## BaSe$_{4}$W (space group #141), (001)-plane biaxial strain: +2%
PET-OMat-S+D3(BJ) (machine-learned potential) results
energy relative to the unstrained structure: 4.035 meV/atom
half-trace of the in-plane stress tensor (compression negative): 0.852 GPa

## CNRuW$_{3}$ (space group #5)
SOGGA results
computed energy gap: 0.00 eV

## MoVZr (space group #156), fixed ZrNbMo cell
HSE06 results
density of states N(E) averaged over approximately E$_{F}$ ± 0.2 eV: 0.784 states/eV per atom
mean carrier speed at the Fermi energy: 3.977 10⁵ m/s

## AsS$_{2}$Sb$_{3}$Se$_{4}$ (space group #8)
HSE06+D3(BJ) results
computed direct band gap: 0.420 eV

## K$_{2}$O$_{4}$RbRe (space group #82)
r2SCAN+rVV10 results
remark: doubtful
hole effective mass (harmonic mean over directions): 4.617 m₀

## ZnPbCdMgSe$_{4}$ (space group No. 82), uniaxial strain ε = +1% along [110]
r2SCAN results
V/N: 28.8 Å³ per atom

## white tin (elemental tin), uniaxially strained by -1% along [001]
GFN1-xTB (tight binding) results
energy relative to the unstrained structure: 2.440 meV/atom
tension-positive uniaxial stress: -3.079 GPa

## F$_{6}$GeLiRb (space group #149), [0001]–[1$\bar{1}$00] shear strain: +3.6%
r2SCAN+D3(BJ) results
average electronic part of the relative permittivity: 1.866
static refractive index n(0) averaged over directions: 1.366

## Al$_{2}$As$_{5}$In$_{3}$ (space group #44)
r2SCAN+D3(BJ) results
effective mass of electrons: 0.07 m₀

## Br$_{2}$ClLu (space group #1), fixed InBr$_{2}$Cl cell
r2SCAN+rVV10 results
remark: without LO-TO splitting
highest optical phonon frequency at Γ: 256 1/cm

## Al$_{2}$Hg (space group #225)
PBEsol results
V/N: 20.4 Å³ per atom

## Ruddlesden-Popper dibarium stannate (space group #139), uniaxially strained by -0.5% along [001]
DD-RSH-CAM results
computed direct band gap: 5.988 eV

## CsIrS₂ (space group R3̄m)
r2SCAN results
V/N: 25.9 Å³ per atom

## AgSnF6 (space group P-1)
OFR2 results
density of states N(E) averaged over approximately E$_{F}$ ± 0.2 eV: 0.619 states/eV per atom

## BaIr$_{2}$Ti$_{2}$ (space group #139)
HSE12s results
density of states N(E) averaged over approximately E$_{F}$ ± 0.2 eV: 0.622 states/eV per atom

## Ga$_{3}$InP$_{4}$ (space group #156), (10$\bar{1}$0) in-plane biaxial strain of -3.6%, no out-of-plane cell relaxation
r2SCAN results
remark: doubtful
static k value: 10.8